* tetragonal SnBaNa2Te4 in I-42m, element: Sn: r²SCAN+rVV10, calibrated tin-119 chemical isomer shift 1.80 mm/s